Simulation summary

r2SCAN meta-GGA gives HfZr4C4 (P-1) a bulk modulus B of 189 GPa.
Experiment gives CuGaSe2 (I-42d) a density of 5.57 g/cm³ (chalcopyrite, 298 K) and a cohesive energy of 3.456 eV per atom (heat of atomization). r2SCAN meta-GGA predicts that chalcopyrite CuGaSe$_2$ has a density of 5.54 g/cc, an energy relative to competing phases of -42 meV/atom and a cohesive energy (E$_{coh}$) of 3.52 eV/atom.
r2SCAN+rVV10 predicts that MgAu$_2$Ga$_2$ (P$\bar{3}$m1) has a V/N of 18.4 Å³/atom.
r2SCAN+D4 gives GeCl (R$\bar{3}$m) a density of 3.17 g/cc and an energy relative to competing phases of 49 meV/atom.
In experiments on LaRh3B2 (P6/mmm), the superconducting temperature is 2.82 K (CaCu5 type). isotropic Eliashberg theory in PBEsol predicts that LaRh$_3$B$_2$ (P6/mmm) has a superconducting T$_c$ within the isotropic approximation to Eliashberg theory of 4.7 K.
DFT (PBEsol) gives La2BiO2 (I4/mmm) (wavelength: 555, thickness: 200) a lowest plasma energy ħω_p over all polarisations of 0.18 eV, a ratio of the two largest principal plasma energies (smaller/larger) of 1, a photon-energy span of the optically clear window above the lowest-lying plasmon mode of 0.32 eV, a reflectance at 555 nm of 18 %, a negative of the ratio of the real to the imaginary part of the permittivity at 555 nm of 0.00 and a perceptual lightness L* of 49.4.
r2SCAN+D4 predicts that LaWN$_3$ (R3m) has a V/N of 12.9 Å³/atom.
r2SCAN meta-GGA predicts that W$_6$Fe$_7$ (R$\bar{3}$m) has a V/N of 13.2 Å³/atom.
HSE06 hybrid DFT gives Rb$_2$PdP$_2$ (Cmcm) a net magnetic moment μ of 0.00 μB per atom.
strained cells' levels (r2SCAN, without spin-orbit coupling) predicts that hexagonal Al$_4$SiC$_4$ has a deformation potential constant for holes of 3.5 eV.
HSE06 hybrid DFT predicts that Sc$_2$Zr$_2$O$_7$ (Fd$\bar{3}$m) has a calculated smallest direct gap of 3.36 eV.
harmonic phonons in HSE06 (as a correction to r2SCAN's) gives BeGa2O4 (P21/m) a mean phonon wavenumber at the HSE06 level of 448.9 1/cm, a ZPE (HSE06) of 83.5 meV/atom, a lowest phonon frequency at cell-doubling wavevectors (HSE06, negative if imaginary) of 54 1/cm and a highest phonon wavenumber from the HSE06 hybrid functional of 917 1/cm.